DFT results

Compound & Symmetry & Functional & Result \\
\hline
copper arsenide (Cu8As) & I4/mmm, #139 & r²SCAN & ⟨q_Bader⟩(Cu) 0.05 e; ⟨q_Bader⟩(As) -0.41 e \\
potassium yttrium plutonium selenide (K3Y3PuSe8) & R-3m, #166 & r²SCAN+rVV10 & ⟨q_Bader⟩(K) 0.81 e; ⟨q_Bader⟩(Y) 1.97 e; ⟨q_Bader⟩(Pu) 1.84 e; ⟨q_Bader⟩(Se) -1.27 e \\
Ni2Rh4Zn & C2/m & r²SCAN & ⟨q_Bader⟩(Ni) 0.17 e; ⟨q_Bader⟩(Rh) -0.20 e; ⟨q_Bader⟩(Zn) 0.46 e \\
C8H10Mn3N8O10 & P21/c, #14 & r²SCAN+rVV10 & ⟨q_Bader⟩(Mn) 1.58 e; ⟨q_Bader⟩(C) 1.10 e; ⟨q_Bader⟩(O) -1.29 e; ⟨q_Bader⟩(N) -0.72 e; ⟨q_Bader⟩(H) 0.51 e \\
Mg8CuZn2 intermetallic & C2/m, #12 & r²SCAN & ⟨q_Bader⟩(Mg) 1.34 e; ⟨q_Bader⟩(Cu) -3.83 e; ⟨q_Bader⟩(Zn) -3.43 e \\
PrAgAl2 & R-3m & r²SCAN & ⟨q_Bader⟩(Pr) 1.27 e; ⟨q_Bader⟩(Ag) -1.33 e; ⟨q_Bader⟩(Al) 0.03 e \\
calcium rhodium gallium silicide (CaRh2GaSi) & P4/nmm, #129 & r²SCAN & ⟨q_Bader⟩(Ca) 1.43 e; ⟨q_Bader⟩(Rh) -1.16 e; ⟨q_Bader⟩(Ga) 0.26 e; ⟨q_Bader⟩(Si) 0.63 e \\
thallium iron fluoride (Tl4FeF6) & P4/mnc, #128 & r²SCAN+U & ⟨q_Bader⟩(Tl) 0.84 e; ⟨q_Bader⟩(Fe) 1.55 e; ⟨q_Bader⟩(F) -0.82 e \\
strontium cobalt oxide (Sr3Co2O6) & C2/c, #15 & r²SCAN+U & ⟨q_Bader⟩(Sr) 1.58 e; ⟨q_Bader⟩(Co) 1.51 e; ⟨q_Bader⟩(O) -1.29 e \\
SrV3O7 & Pmmn & r²SCAN+U & ⟨q_Bader⟩(Sr) 1.69 e; ⟨q_Bader⟩(V) 2.10 e; ⟨q_Bader⟩(O) -1.14 e \\
lanthanum copper bromide (La7CuBr12) & R-3, #148 & r²SCAN+rVV10 & ⟨q_Bader⟩(La) 1.59 e; ⟨q_Bader⟩(Cu) -2.22 e; ⟨q_Bader⟩(Br) -0.74 e \\
VNi4Pd3 intermetallic & I4/mmm, #139 & r²SCAN & ⟨q_Bader⟩(V) 1.20 e; ⟨q_Bader⟩(Ni) -0.02 e; ⟨q_Bader⟩(Pd) -0.37 e \\